MACE-MPA-0 (machine-learned potential) predicts that orthorhombic hafnium germanate (HfGeO4) [Fmmm] has a Debye characteristic temperature from elastic data of 211.2 K.
PBE+D3(BJ) gives ilmenite-type zinc metagermanate [R-3] a calculated maximum bandgap in the neighbourhood of the Fermi energy of 2.013 eV and a calculated energy of the lowest unoccupied state relative to the highest occupied state of 2.013 eV.